First-principles data

According to PBE+D3(BJ), Zn3Cu5O8 (P4mm, No. 99) (remark: doubtful) has a density of states within about 0.4 eV of the Fermi energy of 0.349 states/eV per atom and a spin polarisation in the vicinity of the Fermi level of -6.30 %.